Computed values

TiMnGaC (P63mc) by r2SCAN meta-GGA (remark: doubtful) -> max. atomic spin moment m_s 2.357 μB
NbSn3S7Se (P3m1) by r2SCAN+D3(BJ) -> cell parameter a 3.606 Å, cell parameter along the c axis 24.04 Å
(001) AgCu surface (P21/m), 6.0 Å thick by r2SCAN meta-GGA -> theoretical bandgap energy 0.00 eV
La3Ir2PtSn3 (P31m) by r2SCAN meta-GGA -> DOS near E_F (about ±0.4 eV) 0.451 states/eV per atom
BeZn4Se3Te2 (Imm2) by r2SCAN+SOC -> effective mass of electrons 0.14 m_e
RbCaBrI2 (P21/m), (010) surface, 4.6 Å film by HSE06 hybrid DFT -> IP 7.14 eV
MnFe3Co2SnSi (P-4m2) by DFT (PBEsol) (remark: doubtful: the average over energy may be far from the value at the Fermi level itself, and can even change the other way) -> near-E_F spin polarization 16.08 %
SrZnCl4 (C2/c) by HSE06 hybrid DFT -> theoretical maximum bandgap in the neighbourhood of the Fermi energy 6.119 eV, theoretical ε(lowest unoccupied) − ε(highest occupied) 6.119 eV